Computed values

Crystal  Space group  System  Theory  Result
orthorhombic SrSnNbN<sub>3</sub>  Pbcn, orthorhombic  -  DFT (r2SCAN)  mean atomic volume 16.4 Å^3/atom
cubic Sc<sub>3</sub>Ga<sub>5</sub>O<sub>12</sub>  Ia-3d, cubic  -  DFT (r2SCAN)  calculated band gap 4.23 eV
orthorhombic RuSb  Pnma, orthorhombic  -  DFT (r2SCAN)  D<sub>calc</sub> 10.00 g cm⁻³; energy above the convex hull of competing phases 65 meV per atom; atomization energy per atom 4.57 eV/atom; total density of states (TDOS) at E<sub>F</sub> 0.94 per eV per atom
monoclinic GaHfBO<sub>5</sub>  P2<sub>1</sub>/c, monoclinic  -  DFT (r2SCAN)  mean atomic volume 10.5 Å^3/atom
trigonal InTi<sub>4</sub>N<sub>5</sub>  P-3m1, trigonal  -  DFT (r2SCAN)  total magnetic moment per atom 0.00 Bohr magnetons per atom
Mn5Ge3  P63/mcm  (11-22) surface  DFT (r2SCAN)  E<sub>surf</sub> 1.20 J m-2
ThFeC  P42/mmc  -  DFT (PBEsol)  D<sub>calc</sub> 10.14 g cm⁻³; energy above the convex hull of competing phases 33 meV per atom; total density of states (TDOS) at E<sub>F</sub> 0.47 per eV per atom
orthorhombic ZnFeAuSe<sub>3</sub>  P2<sub>1</sub>2<sub>1</sub>2, orthorhombic  -  r2SCAN+rVV10  mean atomic volume 22.7 Å^3/atom
rhombohedral NbAl<sub>2</sub>C<sub>3</sub>  R-3m, rhombohedral  -  r2SCAN+rVV10  mean atomic volume 11.2 Å^3/atom
Sc2Rh  I4/mcm  -  DFT (r2SCAN)  ΔE<sub>f</sub> -0.71 eV/atom
orthorhombic Mn<sub>5</sub>SiO<sub>12</sub>  Cmmm, orthorhombic  -  r2SCAN+U  ΔE<sub>f</sub> -2.01 eV/atom
monoclinic Sn<sub>3</sub>Se<sub>5</sub>  C2/m, monoclinic  -  r2SCAN+rVV10  ΔE<sub>f</sub> -0.41 eV/atom